Simulation summary

r²SCAN gives PtBiSb (space group P2_13, no. 198) a ΔHf of -0.39 eV atom⁻¹.
r²SCAN gives Y2Ru2Al (space group P4/mbm, no. 127) a ΔHf of -0.46 eV atom⁻¹.